Calculated properties

## Hf₂TaS₅Te (#8), sheet, 2 layers
r²SCAN+D3(BJ)+SOC results
remark: doubtful
work function φ: 4.9 eV

## Mg₂RuIn (#194), (0001) slab, 4.2 Å film
DFT (PBEsol) results
work function φ: 3.4 eV